DFT results

r²SCAN ΔSCF on HSE06 geometries predicts that an Al atom (bonded to 3 O at 1.74 to 1.89 Å and 1 Al at 2.67 Å; 1.4 Å from the defect's centre; at the interface) at an O vacancy (charge 0; 0.5 Å into the amorphous Al2O3 from the interface) in a stack of amorphous SiO2 with an amorphous Al2O3 overlayer (remark: atoms' shifts narrowly missed their lab check; one small model of the interface; the frozen core made Al's shifts 12% off in test molecules) has a change in the same atom's Al 2p binding energy on introducing the defect of -0.59 eV.
r²SCAN ΔSCF on HSE06 geometries predicts that an Al atom (bonded to 5 O at 1.75 to 2.06 Å; 2.1 Å from the defect's centre; 5.1 Å into the amorphous Al2O3 from the interface) at an O vacancy (charge +2; 4.3 Å into the amorphous Al2O3 from the interface) in a stack of amorphous InGaZnO4 with an amorphous Al2O3 overlayer (remark: atoms' shifts narrowly missed their lab check; one small model of the interface; includes a wider rearrangement of the stack; the frozen core made Al's shifts 12% off in test molecules) has an Al 2p chemical shift from the average binding energy in the bulk-like region of the amorphous Al2O3 in the absence of the defect of 0.56 eV.
PBEsol ΔSCF on r²SCAN geometries predicts that C on N's site next to Zn on Al's site in wurtzite AlN in P63mc (charge 0, atom: Al with 3 N at 1.87 to 1.92 Å and 1 C at 1.94 Å, 1.9 Å from the defect) (remark: such values missed their lab check, which had only other elements; the ground state's spin is unsure) has a change in aluminum 2p binding energy from its perfect-crystal value of -0.46 eV.
PBEsol ΔSCF on r²SCAN geometries gives an Al atom (bonded to 1 F at 1.71 Å and 3 O at 1.75 to 1.79 Å; bonded to the added F; 3.5 Å into the amorphous Al2O3 from the electrode's outer plane) at interstitial F (2.0 Å into the amorphous Al2O3 from the electrode's outer plane) in a stack of amorphous Al2O3 between TaN(001) electrodes with 4.8 more O per nm² (remark: atoms' shifts narrowly missed their lab check; one small model of the interface; the stack has a lower, rebuilt form; the shift's zero is unsure by a few tenths of an eV; the frozen core made Al's shifts 12% off in test molecules) an Al 2p core-level shift relative to the mean binding energy 3 to 5.5 Å from the metal in defect-free amorphous Al2O3 of 0.57 eV, an Al 2p binding energy shift due to initial-state effects, taking as reference the mean line 3 to 5.5 Å from the metal in the defect-free amorphous Al2O3 layer of 0.47 eV and a core-hole screening contribution to the Al 2p binding energy shift, referenced to the average over sites 3–5.5 Å from the metal in defect-free a-Al2O3 of 0.10 eV.